First-principles data

gaseous triisopropylgallium (Ga(iPr)3), Ga atom (bonded to 3 C), free molecule; HSE06 ΔSCF on r2SCAN+rVV10 geometries (remark: its lab check passed, but lacked some of these elements; its calibration, in a metal, may not carry over); Ga 2p3/2 core-electron binding energy (CEBE) relative to vacuum after calibration to a single measured line 1122.53 eV
near-interface C_Si in SiO₂/4H-SiC (polar faces), 1.4 Å beneath the SiO₂-covered (0001̄) C face of 4H-SiC, interface 2, site coordinated to 4 C; HISS (remark: one site in one model; includes a wider rearrangement of the stack; the same calculation in HSE06 missed its lab check); trap energy ET − EV for the +2/0 transition, with EV of 4H-SiC 0.81 eV
bare ruthenium(0001), reaction [C6H13S]* + Ru(EtCp)2 → EtCp* + [C6H13S]Ru(EtCp) (Ru(EtCp)2 = bis(ethylcyclopentadienyl)ruthenium) at a full inhibitor layer of hexanethiol (bound by HexSH → C6H13S* + ½ H2; 5.7 per nm²), 1.57 nm² supercell, gas pressure 10 Pa; transition-state theory on r2SCAN+rVV10 (remark: not checked against measurements; an inhibitor lifts off the surface, over an unknown barrier; from a constrained structure, not a true saddle; the final products' energy is unknown; with estimated vibrations); lg(r_net / s⁻¹) per site, competing pathways excluded, T = 150 °C -75.1; lg(r_net / s⁻¹) per site, competing pathways excluded, T = 250 °C -61.1; lg(r_net / s⁻¹) per site, competing pathways excluded, T = 350 °C -51.5
amorphous In-Zn-O with In:Zn = 1:2, O atom (bonded to 2 In and 2 Zn; 2.95 Å from the defect) at an O vacancy holding one H (charge +1; as H on metal; the missing O was bonded to 3 In and 1 Zn; nearest metals Zn at 2.1 Å, In at 2.1 Å, In at 2.6 Å, In at 3.1 Å and In at 3.2 Å); HSE06 on r2SCAN geometries (remark: such values missed their lab check; a learned potential made the glass); ¹⁷O NMR quadrupolar coupling parameter C_Q 2.92 MHz
amorphous multicomponent oxide with In, Ga and Zn cations in a mole ratio of 2:1:3, O atom (bonded to 1 In and 3 Zn at 1.92 to 2.11 Å), no defects, quench #2; HSE06 on r2SCAN geometries (remark: such values missed their lab check; a learned potential made the glass); ¹⁷O NMR quadrupolar coupling parameter C_Q 2.32 MHz
hydroxylated α-cristobalite SiO₂(101) with 4.9 single silanols per nm², reaction O-H* + Ru(EtCp)(dmpd) → O-Ru(dmpd)* + EtCpH (first ligand exchange; dmpd = 2,4-dimethylpentadienyl), A = 1.63 nm² per surface cell; r2SCAN+rVV10; Bader charge of the reacting O atom at the transition state -1.58 e; Bader charge of the reacting H atom at the transition state 0.14 e; Bader charge of the reacting Ru atom at the transition state 0.82 e
gaseous nBuSH⁻, doublet, in loosely held pieces, anion of: 1-butanethiol; ωB97X-D3(BJ) (remark: the ion is at best metastable); minimum interatomic separation between C and H 1.096 Å; shortest C-C distance 1.488 Å; minimum interatomic separation between S and H 1.346 Å
amorphous InGaZnO4 (cooled at 270 K/ps), Ga atom (neighbours O at 1.83, 1.85, 1.87 and 1.93 Å; nearest metal Zn at 3.19 Å; 2.29 Å from the defect) at interstitial H (charge 0; as H on metal; nearest metals Zn at 1.8 Å, Ga at 2.3 Å, Zn at 2.4 Å, Ga at 2.5 Å and Ga at 3.3 Å); HSE06 on r2SCAN geometries (remark: a learned potential made the glass; the structure isn't a minimum in HSE06; this method's Ga and In couplings were 30 to 70% too small in two measured radicals; the isotropic part lacks core polarization; this form is never the stable one in HSE06); isotropic hyperfine coupling a_iso of gallium-69 -59.5 MHz; ⁶⁹Ga hyperfine tensor eigenvalue closest to zero -57.6 MHz; intermediate-magnitude principal component of the gallium-69 hyperfine interaction -59.7 MHz; largest-magnitude principal component of the gallium-69 hyperfine interaction -61.3 MHz
isolated neutral Y–Lu diatomic system, zero of energy at infinitely separated atoms, lowest electronic state obtained; scalar-relativistic CCSD(T) (remark: not checked against measurements); V(r = 1 Å) 218.4 eV; V(r = 1.1 Å) 139.3 eV; V(r = 1.2 Å) 91.13 eV; V(r = 1.3 Å) 60.02 eV; V(r = 1.4 Å) 39.91 eV; V(r = 1.5 Å) 26.69 eV
HF-covered GaN(101̄0) (4.1 HF/nm², initially bare), surface area of 0.99 nm² per cell; rev-vdW-DF2//r2SCAN+rVV10; shift of the vacuum level from the unmodified surface, relative to the potential deep in the slab 1.33 eV
an O vacancy in amorphous Ga-Zn oxide (Ga:Zn = 1:1), mean over sites; DD-PBE0 (remark: a learned potential made the glass; may be too deep; leaves out levels buried in the valence band, so may be too shallow); filled KS defect level referenced to the conduction-band minimum, charge 0 -3.29 eV
nickel monoaluminide (space group Pm3̄m), free-standing (110) nanofilm (thickness 1.21 nm), thickness: 6 atomic layers, top-side adsorbate: ordered O at 8.6 atoms/nm², temperature: 300 K, transport direction: [001], partitioning: atomic-sphere projection; r2SCAN; proportion of the total ballistic conductance G_bal in the oxygen adlayer 1.6 %; ballistic conductance projected onto layer 1 from the top (Al + Ni), normalized to the total 13.0 %; ballistic conductance projected onto layer 2 from the top (Al + Ni), normalized to the total 12.8 %; ballistic conductance projected onto layer 3 from the top (Al + Ni), normalized to the total 16.5 %; ballistic conductance projected onto layer 4 from the top (Al + Ni), normalized to the total 18.3 %; ballistic conductance projected onto layer 5 from the top (Al + Ni), normalized to the total 17.8 %